First-principles data

Task: estimate the DFT (r2SCAN) result for orthorhombic CoCu3Hf4 in No. 25.
Answer: mean atomic volume 16.6 Å3/atom

Task: estimate the r2SCAN+rVV10 result for orthorhombic AgBr5K2Zn in No. 36.
Answer: K 3p electron count per atom (filled states) 6.0, DOS-weighted average of E − E_VBM over occupied K 3p states -12.66 eV, Ag 4d electron count per atom (filled states) 9.9, DOS-weighted average of E − E_VBM over occupied Ag 4d states -1.96 eV, Zn 3d electron count per atom (filled states) 10 and DOS-weighted average of E − E_VBM over occupied Zn 3d states -6.69 eV

Task: estimate the DFT (r2SCAN) result for hexagonal Hf5Zr in No. 189.
Answer: computed energy gap 0.00 eV

Task: estimate the DFT (r2SCAN) result for orthorhombic AuCd4La2Rh in No. 38.
Answer: wavelength at the reflectance minimum 700 nm and reflectance at the dip 48 %

Q: What does DFT (r2SCAN) give for YZrIr in Pnma (remark: metallic, and in good metals electrons carry most of the heat)?
A: The B/G is 3.44, the longitudinal elastic wave velocity (vl) is 4.07 km s⁻¹, the transverse wave speed cT is 1.86 km s⁻¹, the vm is 2.10 km s⁻¹, the Debye temperature TD is 222 K and the glass limit of κ_lat is 0.55 W/m·K.

Task: estimate the r2SCAN+rVV10 result for Sc3In2Te6 in C2/m.
Answer: imaginary part of the dielectric constant due to interband transitions at 0.5 eV 3.4, imaginary part of the dielectric constant due to interband transitions at 0.75 eV 3.1, imaginary part of the dielectric constant due to interband transitions at 1 eV 2.5, imaginary part of the dielectric constant due to interband transitions at 1.25 eV 4.5, imaginary part of the dielectric constant due to interband transitions at 1.5 eV 4.0 and imaginary part of the dielectric constant due to interband transitions at 2 eV 10

Q: What does hybrid DFT (HSE06) give for rhombohedral Te2TlTm in No. 166 (remark: 4f levels left out)?
A: The computed min. direct gap is 2.06 eV, the computed electronic band gap Eg with SOC included is 0.82 eV and the computed lowest direct bandgap including spin-orbit interaction is 1.83 eV.

Task: estimate the r2SCAN+rVV10 result for triclinic Ca3NiSr in No. 2.
Answer: Ni quadrupolar coupling magnitude 5.96 MHz and highest zero-field quadrupole resonance frequency of the Ni nuclei 3.33 MHz